GdAl23ZrSi5O48 (space group Pm) was studied in r2SCAN meta-GGA, where its volumetric mass density equals 3.87 g/cm^3, its E$_{compound}$ − E$_{competing}$ phases equals 99 meV atom⁻¹ and its crystal binding energy relative to isolated atoms equals 6.43 eV per atom.

Within GGA-PBEsol, a (0001)-oriented AuReN$_2$ surface (space group P6$_3$/mmc, hexagonal) is found to have a specific surface energy of 1.63 J/m2.

TaCuRb<sub>2</sub>Te<sub>2</sub>Se<sub>2</sub> (space group Fdd2, No. 43) was studied in r2SCAN+rVV10, where its B$_0$ equals 18 GPa.

A neutral missing O atom (VO) in Dy$_3$Al$_5$O$_{12}$ (space group Ia$\bar{3}$d, cubic) was studied in r2SCAN meta-GGA (remark: 4f moments left out), where its vacancy-induced Δμ$_{tot}$ equals 0.00 Bohr magnetons.

Within r2SCAN meta-GGA, CaY$_6$TcSi$_8$O$_{28}$ (space group P1, triclinic) is found to have a B$_0$ of 112 GPa.

Ba$_2$C$_6$O (space group P$\bar{3}$m1, trigonal) was studied in r2SCAN meta-GGA, where its theoretical bandgap equals 0.00 eV.

Hg$_3$Sb$_4$Te$_4$F$_{28}$ (space group P$\bar{1}$, triclinic) was studied in r2SCAN+rVV10, where its B$_0$ equals 18 GPa.

PtVO$_4$ (space group I4$_1$md, tetragonal) was studied in HSE06 hybrid DFT, where its theoretical bandgap equals 2.10 eV.

Within r2SCAN+rVV10, Ba$_4$ZrAs$_4$ (space group P4$_2$/nmc, tetragonal) is found to have a volumetric mass density of 4.93 g/cm^3, an E$_{compound}$ − E$_{competing}$ phases of 3 meV atom⁻¹ and a crystal binding energy relative to isolated atoms of 4.37 eV per atom.

Zn$_3$SnAs$_2$Te$_2$ (space group P$\bar{4}$m2, tetragonal) was studied in r2SCAN+rVV10, where its ε$_{static}$ (point-charge screening) equals 12.8.

Ta5Ag (space group Cmmm) was studied in r2SCAN meta-GGA, where its ΔH$_f$ equals 0.12 eV per atom.

Ba$_9$MnSn$_8$Ge$_9$ (space group R3m, rhombohedral) was studied in r2SCAN meta-GGA, where its ΔH$_f$ equals -0.62 eV per atom.

Within G₀W₀@r2SCAN, before the exciton, Sn$_{12}$Ge$_{11}$TeO$_{48}$ (space group P2/m, monoclinic) is found to have a theoretical fundamental gap from G0W0 without electron–hole interaction of 1.56 eV.

Hf6Ga3Ge6SiTe2 (space group Imm2) was studied in r2SCAN+rVV10, where its cell volume per atom equals 18.6 Å^3/atom.

Within r2SCAN meta-GGA, SrCaEr$_6$Ir$_{14}$Si$_{14}$ (space group P4mm, tetragonal) is found to have a ΔH$_f$ of -1.11 eV per atom.

Within r2SCAN meta-GGA, titanium cobalt antimonide (TiCoSb) (space group Pnma, orthorhombic) is found to have a ΔH$_f$ of -0.36 eV per atom.